Simulation summary

LDA gives In substituting for Ca in anhydrite (CaSO4) [Cmcm] (1 in 8) (remark: doubtful: it includes the strain energy of another functional's geometry) an energy of substitution of 6.46 eV.
MACE-MPA-0 (machine-learned potential) predicts that Cu substituting for Al in B2 AlRh [Pm-3m] (1 in 16) has an energy of substitution of 1.67 eV.
GGA-PBEsol predicts that a Ge_Si center (site 1 of 4) in PtTi₂ZrSi₄ [Pm, No. 6] (1 of 16 replaced) has an energy of substitution of 0.64 eV.
r²SCAN predicts that a Zr_La center in Au₅Pd₅La₂ [P3̄m1, No. 164] (1 of 6 replaced) (remark: doubtful: it includes the strain energy of another functional's geometry) has an energy of substitution of 1.98 eV.
PBE+D3(BJ) gives an Au_Zn center (site 2 of 2) in Al₃InZn₂O₈ [Cm, No. 8] (1 of 4 replaced) (remark: doubtful: it includes the strain energy of another functional's geometry) an energy of substitution of 4.88 eV.
PET-MAD-S 1.6 (machine-learned potential) predicts that a Sb_Se center (site 3 of 4) in ordered Hf₀.₅Ti₀.₅Se₂ [Pc, No. 7] (1 of 16 replaced) has an energy of substitution of 2.04 eV.
LDA predicts that an O_C center (site 2 of 2) in C [R3̄m, No. 166] (1 of 64 replaced) (remark: doubtful: it includes the strain energy of another functional's geometry) has an energy of substitution of 2.27 eV.
GGA-PBEsol predicts that an O_N center (site 2 of 2) in Nb₄CN₂ [I4̄m2, No. 119] (1 of 10 replaced) has an energy of substitution of -0.92 eV.
MACE-MPA-0 (machine-learned potential) predicts that a Ga_Sb center in half-Heusler CoNbSb (1 of 8 replaced) has an energy of substitution of -0.32 eV.
SevenNet-l3i5 (machine-learned potential) predicts that a Zr_Nb center in SbNbS₄ [P3m1, No. 156] (1 of 4 replaced) (remark: doubtful: it includes the strain energy of another functional's geometry) has an energy of substitution of -1.80 eV.
MACE-MPA-0 (machine-learned potential) gives In substituting for Si (next to 3 Hf, 2 Si and 4 Zr) in ZrHfSi2 [P21/m] (1 in 16) an energy of substitution of 2.18 eV.
r²SCAN gives a Ge_In center in a sheet of ordered In₀.₂₅Ga₀.₇₅Se (1 of 4 replaced) (remark: doubtful: a missing or small moment may come from starting with too little spin, or none) an energy of substitution of 1.79 eV.
r²SCAN gives Al substituting for Si in ZnSiN2 [R3m] (under -1.6% of biaxial strain in the (0001) plane (on the ordered crystal's own axes), 1 in 7) (remark: doubtful: it includes the strain energy of another functional's geometry) an energy of substitution of -0.88 eV.
AM05 predicts that C substituting for N in Zr3N4 [I41/amd] (1 in 16) (remark: doubtful: it includes the strain energy of another functional's geometry) has an energy of substitution of 4.28 eV.
revPBE predicts that an Al_Si center (next to 2 Mo, 5 Si and 3 W) in ordered W₀.₅Mo₀.₅Si₂ [P2₁/m, No. 11] (1 of 16 replaced) (remark: doubtful: it includes the strain energy of another functional's geometry) has an energy of substitution of 0.13 eV.
PBE+D3 predicts that Ge substituting for Ga in GaAl3O6 [R-3] (1 in 4) (remark: doubtful: it includes the strain energy of another functional's geometry) has an energy of substitution of 2.87 eV.
GGA-PBE gives Ga substituting for Zn (site 2 of 4) in MgZn2O3 [Cm] (1 in 12) an energy of substitution of -0.13 eV.
GGA-PBEsol gives a B_Si center in ε-FeSi (1 of 16 replaced) (remark: doubtful) an energy of substitution of 1.56 eV.
MACE-MPA-0+D3(BJ) (machine-learned potential) gives a Sc_Hf center in 1T-HfS₂ [P3̄m1, No. 164] (+3% (0001) epitaxial strain, dopant fraction 1/9) an energy of substitution of 0.04 eV.
SevenNet-l3i5 (machine-learned potential) predicts that a S_Ge center (next to 3 Ge and 1 Si) in ordered Si₀.₅Ge₀.₅ [P2₁/m, No. 11] (-1.2% biaxial strain in the (001) plane (cubic {110}), 1 in 16 substituted) has an energy of substitution of 0.42 eV.
MACE-MPA-0+D3(BJ) (machine-learned potential) gives an Al_Si center in SnMg₂SiN₄ [C2, No. 5] (1 of 4 replaced) an energy of substitution of 1.44 eV.
SevenNet-0 (machine-learned potential) gives a Cu_Hg center in ZnHgSeTe [R3m, No. 160] (1 of 7 replaced) an energy of substitution of 0.14 eV.
GGA-PBEsol gives a S_P center in MoNbTaP₃ [R3, No. 146] (1 of 12 replaced) an energy of substitution of 0.08 eV.
PBEsol+D3(BJ) gives an As_Bi center (3-fold site) in β-BiI (1 of 12 replaced) (remark: doubtful: it includes the strain energy of another functional's geometry) an energy of substitution of 0.11 eV.
LAK predicts that Sn substituting for Si (10-fold site) in CoNiSi4 [R-3m] (1 in 16) (remark: doubtful: it includes the strain energy of another functional's geometry) has an energy of substitution of 1.95 eV.
r2SCAN+D3(BJ)-ATM predicts that an Al_Si center in rutile-type SiO₂ (1 of 8 replaced) has an energy of substitution of 1.16 eV.
GGA-PBEsol gives a Mg_Co center in a sheet of CoNbTe₂ (1 of 8 replaced) an energy of substitution of 0.24 eV.
WC predicts that Bi substituting for Si in MnCoAlSi [F-43m] (1 in 8) (remark: doubtful: it includes the strain energy of another functional's geometry) has an energy of substitution of 4.65 eV.
GGA-PBEsol gives an I_Se center in zinc-blende CdSe [F4̄3m, No. 216] (1 of 16 replaced) (remark: doubtful) an energy of substitution of 0.65 eV.
r²SCAN gives a Mg_Al center (site 1 of 7) in Al₇P₂As₅ [R3m, No. 160] (1 of 21 replaced) an energy of substitution of 1.01 eV.
r²SCAN predicts that Mg substituting for Sc in Sc4Ir7Si6 [Im-3m] (1 in 8) has an energy of substitution of 1.81 eV.
PET-OMat-S (machine-learned potential) gives an Ir_Pt center in PtCs₂C₂ [P3̄m1, No. 164] (1 of 6 replaced) an energy of substitution of 1.65 eV.